nickel at the Σ7 (321)[-111] symmetric tilt grain boundary in fcc rhodium (most stable site, one solute atom per 0.81 nm²) was studied in r2SCAN meta-GGA, where its nearest Rh neighbour distance from the Ni solute equals 2.41 Å, its Bader charge on the Ni solute atom equals 0.17 e, its local magnetic moment of the Ni solute from Hirshfeld analysis equals 0.60 μ_B and its Voronoi volume of the Ni solute equals 13.2 Å³.